Computed values

We ran r2SCAN on ZnFeZr₆ (No. 139) and found that its minimum Zr–Fe interatomic distance is 2.85 angstrom, its minimum Zr–Zn interatomic distance is 2.85 angstrom and its smallest zirconium–zirconium separation d_min is 3.17 angstrom. We ran r2SCAN on AlPt₂PdZr₃Mg₂ (No. 38) and found that its minimum Pd–Al interatomic distance is 2.50 angstrom, its minimum Mg–Pd interatomic distance is 2.63 angstrom, its minimum Pt–Al interatomic distance is 2.72 angstrom and its minimum Zr–Pt interatomic distance is 2.82 angstrom. We ran r2SCAN on Al₂PdLa₆ (No. 189) and found that its minimum La–Pd interatomic distance is 3.00 angstrom and its minimum La–Al interatomic distance is 3.36 angstrom. We ran r2SCAN on Ir₂TiHfY (No. 119) and found that its smallest iridium–iridium separation d_min is 2.54 angstrom, its minimum Hf–Ir interatomic distance is 2.61 angstrom, its minimum Ti–Ir interatomic distance is 2.61 angstrom and its minimum Y–Ir interatomic distance is 3.32 angstrom.